Computed values

Compound	Space group	Functional	Result
Mg$_{2}$SnGe$_{5}$Se$_{12}$	No. 149	r2SCAN	shear modulus 15 GPa; Young's modulus 37 GPa
Pd$_{7}$Te	No. 225	r2SCAN	volume 15.7 Å³/atom
CoCrO$_{3}$	No. 161	r2SCAN	density 5.83 g/cm³; energy above competing phases 31 meV/atom; cohesive energy 5.20 eV/atom
Ca$_{5}$Al$_{2}$Si$_{2}$N$_{8}$	No. 60	the study of doping limits (r2SCAN, against HSE06's band edges)	n-type doping limit below the conduction-band bottom 1.25 eV; p-type doping limit above the valence-band top 0.99 eV